At the transition-state theory on optB88-vdW//r²SCAN+rVV10 level, the reaction RuCpEt(CO)2 → Ru(C5H5)Et(CO)* + CO* (RuCpEt(CO)2 = dicarbonyl(cyclopentadienyl)(ethyl)ruthenium) on disordered RuO<sub>2</sub> layer on Ru(0001), with 3.8 OH per nm² (a model of ruthenium's native oxide) (1.57 nm² cell, gas at 10 Pa) (remark: r2SCAN+rVV10 missed its lab check on sticking probabilities; its electronic state is in doubt; one patch of a glass that a learned potential made; with estimated vibrations) shows a log k (base 10, k in s⁻¹) for the surface reaction from the adsorbed state at 250 °C of 1.6.
According to transition-state theory on optB88-vdW//r²SCAN+rVV10, the reaction N-H* + Ru(EtCp)2 → N-Ru(EtCp)* + EtCpH (Ru(EtCp)2 = bis(ethylcyclopentadienyl)ruthenium) on β-Si<sub>3</sub>N<sub>4</sub>(0001) slab with coverages of 6.0 nm⁻² for Si-H and 6.0 nm⁻² for NH (1.50 nm² cell, gas at 10 Pa) (remark: r2SCAN+rVV10 missed its lab check on sticking probabilities; with estimated vibrations) has a log k (base 10, k in s⁻¹) for the surface reaction from the adsorbed state at 250 °C of -14.8.
At the transition-state theory on HSE06-D3(BJ)//r²SCAN+rVV10 level, the reaction O-H* + LaCp3 → O-La(C5H5)2* + CpH (LaCp3 = tris(cyclopentadienyl)lanthanum) at a full inhibitor layer of (dimethylamino)trimethylsilane (bound by SiMe3(NMe2) + H* → SiC3H9* + C2H7N; 2.8 per nm²) on amorphous SiO2 with 4.1 OH per nm² (1.45 nm² cell, gas at 10 Pa) (remark: not checked against measurements; a spectator ligand has slipped on or left its metal; one patch of a glass that a learned potential made; the slab has a lower form; with estimated vibrations) shows a log k (base 10, k in s⁻¹) for the surface reaction from the adsorbed state at 250 °C of -17.1.
According to transition-state theory on rev-vdW-DF2//r²SCAN+rVV10, the reaction ZrCp(NMe2)3 → Zr(C5H5)(NMe2)2* + NMe2* (ZrCp(NMe2)3 = (cyclopentadienyl)tris(dimethylamido)zirconium) at a full inhibitor layer of (dimethylamino)trimethylsilane (bound by SiMe3(NMe2) → SiC5H14N* + ½ H2; 2.0 per nm²) on bare W(110) (1.48 nm² cell, gas at 10 Pa) (remark: not checked against measurements; an unconfirmed saddle; the inhibitors move aside, over an unknown barrier; with estimated vibrations) has a log k (base 10, k in s⁻¹) for the surface reaction from the adsorbed state at 250 °C of -18.3.
At the transition-state theory on optB88-vdW//r²SCAN+rVV10 level, the reaction O-H* + MoCl5 → O-MoCl4* + HCl at a full inhibitor layer of octylphosphonic acid (bound by OctPO3H2 → OctPO3H2*; 4.5 per nm²) on amorphous Al<sub>2</sub>O<sub>3</sub> with 7.2 OH/nm² (1.11 nm² cell, gas at 10 Pa) (remark: not checked against measurements; from a constrained structure, not a true saddle; one patch of a glass that a learned potential made; the reference layer relaxed to a lower form; the slab has a lower form; with estimated vibrations) shows a log k (base 10, k in s⁻¹) for the surface reaction from the adsorbed state at 400 °C of -28.5.
According to transition-state theory on rev-vdW-DF2//r²SCAN+rVV10, the reaction Hf(NMe2)4 → Hf(NMe2)3* + NMe2* (Hf(NMe2)4 = tetrakis(dimethylamido)hafnium) at a full inhibitor layer of butylphosphonic acid (bound by BuPO3H2 → PC4H10O3* + ½ H2; 5.4 per nm²) on bare Co(0001) (1.47 nm² cell, gas at 10 Pa) (remark: not checked against measurements; a surface atom is drawn up, over an unknown barrier; from a constrained structure, not a true saddle; the top may be a constrained point on the way into the layer; with estimated vibrations) has a log k (base 10, k in s⁻¹) for the surface reaction from the adsorbed state at 250 °C of -40.6.
According to transition-state theory on ωB97M-V//r²SCAN+rVV10, the reaction O-H* + Ru(cymene)(chd) → O-Ru(cymene)(chd·H)* (Ru(cymene)(chd) = (1,3-cyclohexadiene)(p-cymene)ruthenium) on hydroxylated m-ZrO<sub>2</sub>(-111) with 4.5 bridging OH/nm² (1.33 nm² cell, gas at 10 Pa) (remark: r2SCAN+rVV10 missed its lab check on sticking probabilities; a lower path may exist; the saddle may be that of another motion; with estimated vibrations) has a log k (base 10, k in s⁻¹) for the surface reaction from the adsorbed state at 250 °C of 2.5.
According to transition-state theory on rev-vdW-DF2//r²SCAN+rVV10, the reaction Ru(EtCp)2 → C14H17Ru* + H* (by C-H scission; Ru(EtCp)2 = bis(ethylcyclopentadienyl)ruthenium) on bare NiSi(010) slab cut from the Pnma cell with b as its shortest edge (1.13 nm² cell, gas at 10 Pa) (remark: this method missed its lab check on sticking probabilities; a higher saddle may lie on the way; crowded by its periodic images; the adsorbed molecule has a nearly broken bond; the slab has a lower form; with estimated vibrations) has a log k (base 10, k in s⁻¹) for the surface reaction from the adsorbed state at 250 °C of 4.9.
At the transition-state theory on rev-vdW-DF2//r²SCAN+rVV10 level, the reaction Ru(cymene)(chd) → Ru(chd)* + cymene* (Ru(cymene)(chd) = (1,3-cyclohexadiene)(p-cymene)ruthenium) at a full inhibitor layer of acetic acid (bound by AcOH → C2H3O2* + ½ H2; 5.6 per nm²) on clean TiN(100) surface (1.78 nm² cell, gas at 10 Pa) (remark: not checked against measurements; a surface atom is drawn up, over an unknown barrier; from a constrained structure, not a true saddle; its electronic state is in doubt; the inhibitors move aside, over an unknown barrier; with estimated vibrations) shows a log k (base 10, k in s⁻¹) for the surface reaction from the adsorbed state at 250 °C of -48.7.
At the transition-state theory on HSE06-D3(BJ)//r²SCAN+rVV10 level, the reaction Ru(C6H6)(chd·H)* + H2 → RuH(C6H6)* + chd·H2 on amorphous MoO3 with 4.1 OH per nm² (a model of molybdenum's native oxide), carrying the product of O-H* + Ru(C6H6)(chd) → O-Ru(C6H6)(chd·H)* (1.46 nm² cell, gas at 10 Pa) (remark: not checked against measurements; a lower path may exist; one patch of a glass that a learned potential made; the precursor's own reaction is doubtful; with estimated vibrations) shows a log k (base 10, k in s⁻¹) for the surface reaction from the adsorbed state at 250 °C of -3.7.
According to transition-state theory on optB88-vdW//r²SCAN+rVV10, the reaction Ru(tmm)(CO)3 → C7H5O3Ru* + H* (by C-H scission; Ru(tmm)(CO)3 = tricarbonyl(trimethylenemethane)ruthenium) at a full inhibitor layer of acetone (bound by acetone → C3H5O* + ½ H2; 4.4 per nm²) on clean Ru(0001) surface (1.57 nm² cell, gas at 10 Pa) (remark: not checked against measurements; an unconfirmed saddle; the inhibitors move aside, over an unknown barrier; with estimated vibrations) has a log k (base 10, k in s⁻¹) for the surface reaction from the adsorbed state at 250 °C of -0.6.
At the transition-state theory on optB88-vdW//r²SCAN+rVV10 level, the reaction HfCl4 → HfCl3* + Cl* at a full inhibitor layer of benzoic acid (bound by PhCOOH → C7H5O2* + ½ H2; 5.4 per nm²) on clean Cu(111) surface (1.48 nm² cell, gas at 10 Pa) (remark: not checked against measurements; an inhibitor lifts off the surface, over an unknown barrier; from a constrained structure, not a true saddle; includes a rearrangement of the surface; the inhibitors move aside, over an unknown barrier; the top may be a constrained point on the way into the layer; with estimated vibrations) shows a log k (base 10, k in s⁻¹) for the surface reaction from the adsorbed state at 250 °C of -5.7.